First-principles data

r2SCAN molecular dynamics predicts that the recoil ejection of Si(OH) from the surface of Si0.5Ge0.5(100) terminated with OH on the Si and H on the Ge of every mixed Si–Ge dimer, in an alternating arrangement along the row (kick along the outward normal to the group Si(OH) as a whole, which has 2 Si-Ge and 1 Si-Si bonds to the surface and whose Si lies 2.13 Å below the highest atom, 1.22 nm² cell at 0 K, one trajectory after a recoil of 8.098 eV) has a restoring force on the Si(OH) group at t = 103.3 fs of 0.50 eV/Å and a restoring force on the Si(OH) group at t = 128.52 fs of 0.39 eV/Å.